{"compound": "an adatom of Al on free-standing monolayer SnS (puckered)", "method": "r²SCAN+rVV10", "remark": "not checked against measurements", "binding energy of the free neutral atom to the sheet (positive if bound) [eV]": 1.82}
{"compound": "Ni/2H-WS2 (adatom on a free-standing monolayer, ε_xx = ε_yy = +4%)", "method": "rev-vdW-DF2", "remark": "not checked against measurements", "binding energy of the free neutral atom to the sheet (positive if bound) [eV]": 3.31}
{"compound": "Ti/2H-MoS2 (adatom on a free-standing monolayer, ε_xx = ε_yy = +2%)", "method": "r²SCAN+rVV10", "remark": "not checked against measurements", "binding energy of the free neutral atom to the sheet (positive if bound) [eV]": 3.21}
{"compound": "N adatom on free-standing monolayer GaS", "method": "DFT-HSE06", "remark": "the same atoms are lower as another defect; not checked against measurements", "binding energy of the free neutral atom to the sheet (positive if bound) [eV]": 1.23}